Calculated properties

orthorhombic PtSi, (001) face, slab thickness = 12.0 Å
functional: DFT-PBE
density of states within about 0.2 eV of the Fermi level: 0.294 states/eV per atom

Cu, (001) surface slab, thickness of about 11 Å, with substitution of the outermost Cu by Ir
functional: optB86b-vdW
density of states within about 0.2 eV of the Fermi level: 0.960 states/eV per atom

Sr3Hg2 (P4/mbm), (100) surface, 13.7 Å film
functional: r2SCAN+SOC
remark: doubtful
density of states within about 0.2 eV of the Fermi level: 0.753 states/eV per atom

Ge₄ScTa (F222), (110) face, slab thickness = 8.8 Å
functional: DFT-PBEsol
density of states within about 0.2 eV of the Fermi level: 0.564 states/eV per atom

VSnSe4 (P2/m)
functional: vdW-DF-cx
density of states within about 0.2 eV of the Fermi level: 0.567 states/eV per atom
spin polarisation near the Fermi level: 40.97 %
largest spin moment on one atom: 0.814 μB

Ag₃Ti (Pm3̄m), (111) face, slab thickness = 4.7 Å
functional: DFT-PBEsol
density of states within about 0.2 eV of the Fermi level: 1.223 states/eV per atom
spin polarisation near the Fermi level: 50.28 %
largest spin moment on one atom: 0.963 μB

TiTaRu2 (P4/mmm), (110) surface, 8.7 Å film
functional: DFT-PBEsol
remark: doubtful
density of states within about 0.2 eV of the Fermi level: 0.748 states/eV per atom

tetragonal Si₂W (I4/mmm), (001) face, slab thickness = 15.7 Å
functional: PW91
density of states within about 0.2 eV of the Fermi level: 0.354 states/eV per atom

Al₅Ni₂PtRu₂ (P4/mmm)
functional: DFT-PBEsol
density of states within about 0.2 eV of the Fermi level: 0.457 states/eV per atom
shear modulus (Hill average): 89.79 GPa
Young's modulus (Hill average): 233.4 GPa
elastic constant C11: 264.5 GPa
elastic constant C12: 168.5 GPa
elastic constant C13: 141.2 GPa

Ni3Sn3Bi (Cm), (010) surface, 6.1 Å film
functional: DFT-PBEsol
density of states within about 0.2 eV of the Fermi level: 0.646 states/eV per atom

Si-II, (110) face, slab thickness = 16.9 Å
functional: DFT-PBEsol
density of states within about 0.2 eV of the Fermi level: 0.437 states/eV per atom

SnGe, (100) film, about 11 Å thick, with Pb for the outermost Sn
functional: DFT (r2SCAN)
density of states within about 0.2 eV of the Fermi level: 0.376 states/eV per atom

Ru2Cu3Al5 (C2/m), (100) surface, 12.1 Å film
functional: DFT (r2SCAN)
density of states within about 0.2 eV of the Fermi level: 0.422 states/eV per atom

rock-salt SSc (Fm3̄m), (001) face, slab thickness = 12.9 Å
functional: DFT-PBE
density of states within about 0.2 eV of the Fermi level: 0.516 states/eV per atom

Li2Mg (Cmcm), (100) surface, 9.8 Å film
functional: DFT-PBE
density of states within about 0.2 eV of the Fermi level: 0.543 states/eV per atom

MoW₂ (Fmmm), (010) face, slab thickness = 8.9 Å
functional: DFT-PBEsol
density of states within about 0.2 eV of the Fermi level: 0.842 states/eV per atom

C₃HfTa₂ (P3̄m1), (101̄0) face, slab thickness = 5.5 Å
functional: DFT-PBE
density of states within about 0.2 eV of the Fermi level: 0.541 states/eV per atom

Bi₂CaZr (R3̄m), (112̄0) face, slab thickness = 6.5 Å
functional: DFT-PBE
density of states within about 0.2 eV of the Fermi level: 0.918 states/eV per atom

L12 Ag₃Au (Pm3̄m), (111) face, slab thickness = 7.0 Å
functional: DFT-PBEsol
remark: doubtful
density of states within about 0.2 eV of the Fermi level: 0.473 states/eV per atom

BCoNi (Fmmm), (110) face, slab thickness = 5.3 Å
functional: DFT-PBEsol
density of states within about 0.2 eV of the Fermi level: 1.048 states/eV per atom
spin polarisation near the Fermi level: -42.02 %
largest spin moment on one atom: 1.034 μB

orthorhombic Ag₃Sn, (100) face, slab thickness = 7.2 Å
functional: DFT (LDA)
remark: doubtful
density of states within about 0.2 eV of the Fermi level: 0.298 states/eV per atom

AgAl (R-3m), (11-20) surface, 7.4 Å film
functional: PW91
density of states within about 0.2 eV of the Fermi level: 0.342 states/eV per atom

Ag₃As (P6₃/mmc), (0001) face, slab thickness = 9.6 Å
functional: DFT (r2SCAN)
density of states within about 0.2 eV of the Fermi level: 0.399 states/eV per atom

L12 ScAl3 (Pm-3m), (111) surface, 14.1 Å film
functional: WC
density of states within about 0.2 eV of the Fermi level: 0.410 states/eV per atom